Within HSE06 + one-dimensional multiphonon theory, substitutional As on the Hf site in monoclinic hafnium oxide (net spin 1 μB at charge -4 and 0 μB at charge -5) (remark: it has rearranged away from the named sites; one charge is never the lowest (negative U); the repulsion is overstated; such values missed their lab check badly, and real capture can be far faster) is found to have a direct multiphonon capture cross-section at 300 K (electron capture at charge -4) of 1.4e-22 cm², a direct multiphonon capture cross-section at 150 K (electron capture at charge -4) of 1.2e-24 cm², a direct multiphonon capture cross-section at 450 K (electron capture at charge -4) of 1.3e-21 cm², a direct multiphonon capture coefficient at 300 K (electron capture at charge -4) of 1.3e-15 cm³/s and an activation energy of the capture cross-section near 300 K (electron capture at charge -4) of 0.16 eV.